Sn2GeSi (P-3m1), neutral Ge-on-Sn antisite (next to 1 Ge and 3 Sn), 32-atom cell | HSE12s | density of states within about 0.4 eV of the Fermi level 0.158 states/eV per atom
orthorhombic Sr2CaIr (Pnma) | r²SCAN+SOC | density of states within about 0.4 eV of the Fermi level 0.536 states/eV per atom
CuAuAgIn2 (P3m1) | GAM (remark: doubtful) | density of states within about 0.4 eV of the Fermi level 0.250 states/eV per atom
trigonal AuSnSb (P3m1) | AM05 | density of states within about 0.4 eV of the Fermi level 0.478 states/eV per atom
trigonal Ti3S4Se2 (P3m1), neutral S monovacancy (site 1 of 4), 36-atom supercell | HLE17 | density of states within about 0.4 eV of the Fermi level 0.504 states/eV per atom
trigonal Sn5Te7 (P-3m1), substitutional P on the Te site (site 1 of 4), sublattice concentration 1/21 | rVV10 | density of states within about 0.4 eV of the Fermi level 0.579 states/eV per atom
orthorhombic TiAl2 (Cmmm) | mBEEF | density of states within about 0.4 eV of the Fermi level 0.437 states/eV per atom
hexagonal WNi7 (P-6m2), substitutional Mn on the Ni site (site 3 of 3), sublattice concentration 1/21 | DFT-PBEsol | density of states within about 0.4 eV of the Fermi level 1.268 states/eV per atom | spin polarisation near the Fermi level -7.19 % | net spin moment of the cell 2.78 μB | largest spin moment on one atom 1.753 μB
tetragonal ordered Sr0.5Ca0.5Ag (P4/mmm), substitutional K on the Sr site, sublattice concentration 1/8 | DFT (r2SCAN) | density of states within about 0.4 eV of the Fermi level 0.648 states/eV per atom
Ti3ZnN (Cmcm), P substituting for N, 1 in 6 | r²SCAN+rVV10 | density of states within about 0.4 eV of the Fermi level 0.636 states/eV per atom
trigonal FeCo7Pd4 (P3m1) | HSEsol | density of states within about 0.4 eV of the Fermi level 0.320 states/eV per atom | spin polarisation near the Fermi level -28.64 % | largest spin moment on one atom 3.290 μB
trigonal TaNb2MoC2 (P3m1), substitutional Si on the C site (next to 6 Nb), sublattice concentration 1/8 | hybrid DFT (HSE06) | density of states within about 0.4 eV of the Fermi level 0.305 states/eV per atom